Calculated properties

| compound | space group | case | method | remark | result |
|---|---|---|---|---|---|
| Mo native oxide, modeled as a-MoO3 with 4.1 OH/nm² | - | reaction O-H* + Hf(NMe2)4 → O-Hf(NMe2)3* + HNMe2 (Hf(NMe2)4 = tetrakis(dimethylamido)hafnium) at a full inhibitor layer of (dimethylamino)trimethylsilane (bound by SiMe3(NMe2) + H* → SiC3H9* + C2H7N; 2.7 per nm²), 1.46 nm² periodic slab, gas held at 10 Pa | transition-state theory on HSE06-D3(BJ)//r²SCAN+rVV10 | not checked against measurements; a surface atom is drawn up, over an unknown barrier; its electronic state is in doubt; may be too low, as electrons probably enter the slab's coarsely sampled conduction band; one patch of a glass that a learned potential made; with estimated vibrations | Arrhenius activation energy of the gaseous product's desorption step, 250 °C 0.60 eV; log10 of the first-order rate constant for desorption of the gaseous product in s⁻¹ at 250 °C 13.0 |
| m-hafnium(IV) oxide | - | Zr-for-Hf substitution, spin-polarized, total moment 0 μB at charge state 0 and 1 μB at charge state -1 | r2SCAN | one charge would lose its carrier to a band; the host also self-traps holes; such energies were too low in their lab check | photon energy of vertical emission on hole capture at charge -1, if radiative 4.13 eV |
| free-standing (210)-cut slab of Pbca TiO2 (brookite) containing 6 layers of metal atoms | - | bare slab, Miller indices for a 9.2 × 5.4 × 5.1 Å cell | r²SCAN+rVV10 | not checked against measurements | mean Bader charge of the cations in cation layer 1, counted inward from the surface and averaged over the two faces 2.30 e; mean Bader charge of the cations in cation layer 2, counted inward from the surface and averaged over the two faces 2.35 e; mean Bader charge of the cations in cation layer 3, counted inward from the surface and averaged over the two faces 2.35 e |
| polar Pca2₁ HfO2 containing Al on 6.25% of cation sites together with compensating O-site vacancies on 1.56% of O sites | - | Hf30Al2O63 SQS supercell, one configuration, matched to the polar phase's (111) plane at +3% biaxial strain, own lowest-energy orientation | r²SCAN+rVV10 | the best-oriented polar phase is strongly distorted | crystal volume per cation-sublattice site 33.66 Å^3; average in-plane stress (positive = tensile, negative = compressive) 6.8 GPa |
| Ge(100)-(2×1) surface made up of H–Ge–Ge–OH dimers with all OH groups on one side of the row | - | band of the Ge-O stretch of O bonded to Ge and Mo (mixed with the skeletal bend at Mo bonded to Cl and three O; one mode per cell) at the reacting site after the step O-H* + MoO2Cl2 → O-MoO2Cl* + HCl, A_cell = 1.3 nm² | r²SCAN+rVV10 | not checked against measurements; this method's intensities are noisy on Si and Ge, and weak ones by twofold or more; the product may have lower forms | absolute IR intensity A per cell (E-field perpendicular to the surface) 0.7 km/mol |
| gas-phase dissociative ionization e⁻ + 2-C5F8 → C2F5 + CF3CC⁺ (rearranged) + 2 e⁻ | - | parent molecule: octafluoro-2-pentyne | B2GP-PLYP-D3(BJ)//ωB97X-D3(BJ) | this method's mean absolute error is over its lab check's limit | thermochemical threshold at 0 K 15.36 eV |
| gaseous NO | - | - | ωB97M-V//PBE0-D3(BJ) | - | ground-state spin multiplicity 2 |
| one Ar atom on free-standing graphene with a divacancy whose 4 rim atoms are replaced by O | - | - | RPBE-D3(0) on r²SCAN+rVV10 geometries | r2SCAN+rVV10 missed its lab check on the few such cases measured; partly strain, at r2SCAN+rVV10's lattice constant | energy at the translocation transition state relative to the isolated gas species and membrane 5.77 eV; penetration barrier relative to the physisorption minimum 5.86 eV |
| single Mo-for-Al substitution in the terminating Al plane of RuAl(100) | - | - | rev-vdW-DF2 | magnetic, but relaxed without spin | Mo height above the topmost atoms of the clean surface 0.03 Å; Mo displacement from the ideal lattice site 0.03 Å; distance from the molybdenum atom to its nearest ruthenium neighbor 2.45 Å; distance from the molybdenum atom to its nearest aluminum neighbor 2.89 Å; Bader charge on Mo 0.39 e; maximum host-atom displacement 0.08 Å |
| 4H-carborundum | - | Er-for-Si substitution, 4H structure, k site of the Si sublattice, defect charge -1 | HSE06 (partly with r²SCAN force constants) + T-matrix | not checked against measurements; the defect's scattering is probably a little low; a weak resonance can come from the cell's size; from a small supercell, whose images affect the defect strongly | resonant frequency of phonon–defect scattering 3.0 THz |
| gaseous TaCl4Br | - | name: bromotetrachlorotantalum | B2GP-PLYP-D3(BJ)//ωB97X-D3(BJ) | not checked against measurements | ionization energy without geometry relaxation 10.72 eV; AIE 9.79 eV; vertical electron affinity 2.23 eV; AEA 2.48 eV; E(neutral) − E(anion) at the anion's equilibrium geometry 2.69 eV |
| CuAu-ordered Ga0.5Al0.5As | P-4m2 | Co-for-Al substitution, ordered phase of the alloy | r2SCAN | - | number of unpaired electrons (q = +2) 0.0; number of unpaired electrons (q = -1) 3; Co site-projected magnetic moment inside the PAW augmentation sphere, defect charge -1 2.21 μB |
| interstitial H2 in a-InGaZnO with In:Ga:Zn = 2:2:1 | - | mean of void-adjacent sites | HSE06 (relaxed in HSE06) | a learned potential made the glass; not checked against measurements | minimum energy barrier for one H2 hop to another site at charge 0 0.71 eV; lowest single-hop barrier for H2 dissociation into a metal-bound H and a hydroxyl in charge state 0 0.70 eV |
| tungsten ad-atom on a single freestanding sheet of 2H-phase WSe2 | - | - | HSE06 | the same atoms are lower as another defect; such sites, shapes and spins missed their lab check | total magnetic moment (spin only) in charge state +2 0.0 μB; total magnetic moment (spin only) in charge state +1 1 μB; total magnetic moment (spin only) in charge state 0 0.0 μB; total magnetic moment (spin only) in charge state -1 1 μB; total magnetic moment (spin only) in charge state -2 0.0 μB |
| amorphous In-Ga-Zn-O (In:Ga:Zn = 1:1:4) | - | O atom (bonded to 2 In, 1 Ga and 1 Zn at 1.90 to 2.36 Å), quenched, defect-free, sample ID 4 | r2SCAN | such values missed their lab check; a learned potential made the glass | electric quadrupole coupling constant C_Q of the O-17 nucleus -2.92 MHz; η (EFG) 0.34 |
| SiH3CH3 adsorbed on the (010) surface of ScSi with mixed Sc/Si termination (lattice parameters c < a < b) | - | - | rev-vdW-DF2 | - | ΔE_ZPE upon adsorption -0.02 eV; q_ads (Bader) -0.81 e; Δφ on adsorption at 1.16 nm² per adsorbate 0.57 eV; ω_max of the adsorbate (harmonic) 3018 1/cm |
| Li-site Ta at the (11-20) 180° domain boundary in R3c LiNbO3 | - | Y-wall, charge state +4, defect site (0.25, 0.25, 0.25) in rhombohedral coordinates of the non-polar reference structure, 82 Å² wall area per defect | PBEsol on r²SCAN+rVV10 geometries | not checked against measurements; a deeper place may be missing; uncorrected for its images' field, which can attract the wall | defect–domain-wall binding energy (positive = attractive) 0.060 eV |
| gaseous Al(C5Me5)Me2⁻ | - | doublet, rearranged, anion of: dimethyl(pentamethylcyclopentadienyl)aluminium | ωB97X-D3(BJ) | the ion is at best metastable | shortest Al–C distance 1.996 Å |
| B(OH)⁺ formation from gaseous BH(OH)⁺ by neutral loss of H | - | - | ωB97M-V//ωB97X-D3(BJ) | not checked against measurements | dissociation energy D_0 5.13 eV |
| NHN* → N2* + H* on Mo(321) | - | - | rev-vdW-DF2 | - | stretched N-H bond length in the TS geometry (bond breaking) 1.35 Å; rigid-slab imaginary frequency at the first-order saddle point, given as a positive number 1251 1/cm; net QTAIM charge on the adsorbate in the transition state -1.51 e; ZPE correction to Ea,fwd -0.15 eV |
| unimolecular decomposition of LuBr2(g) to LuBr(g) and Br(g) | - | - | B2GP-PLYP-D3(BJ)//ωB97X-D3(BJ) | not checked against measurements | bond dissociation energy at 0 K 3.75 eV |
| OH- and NH-terminated β-Si3N4(0001) (6.0 OH/nm², 6.0 NH/nm²) | - | reaction O-H* + Mo(NtBu)2(NMe2)2 → O-Mo(NtBu)(NHtBu)(NMe2)2* (Mo(NtBu)2(NMe2)2 = bis(tert-butylimido)bis(dimethylamido)molybdenum), 1.50 nm² periodic slab, gas held at 10 Pa | transition-state theory on r²SCAN+rVV10 | this method missed its lab check on sticking probabilities; a lower path may exist; the product can fall back, so it assumes a further step that takes 1 s; the slab has a lower form; with estimated vibrations | log10(r_net / s⁻¹) per site at 150 °C, competing reactions neglected -3.2; log10(r_net / s⁻¹) per site at 250 °C, competing reactions neglected -6.0; log10(r_net / s⁻¹) per site at 350 °C, competing reactions neglected -7.8; log10(r_net / s⁻¹) per site at 450 °C, competing reactions neglected -9.2 |
| wurtzite GaN with Gd on 8.33% of the cation sites | - | (0001) film at +2% biaxial strain, one quasi-random Ga44Gd4N48 cell, uniform polarization reversal through the layered hexagonal structure | HSE06 on r²SCAN+rVV10 geometries | 4f levels left out | theoretical VBM–CBM gap (at the transition state) 2.72 eV |
| reaction Al(N(CH3)2)2(MeCp)* → Al(N(CH3)2)(MeCp)* + N(CH3)2* on Al/Sc-terminated Al3Sc(111) | - | - | harmonic transition-state theory on rev-vdW-DF2 | this method missed its lab check on barriers | log10 of the rate constant of the forward reaction in s⁻¹ at 200 °C 7.7; log10 of the rate constant of the forward reaction in s⁻¹ at 300 °C 8.7; log10 of the rate constant of the forward reaction in s⁻¹ at 400 °C 9.4; log10 of the backward rate constant in site⁻¹ s⁻¹ at 300 °C and unit coverages 5.9; log10 of the reactive uptake coefficient per gas-surface collision at T = 300 °C 0.0 |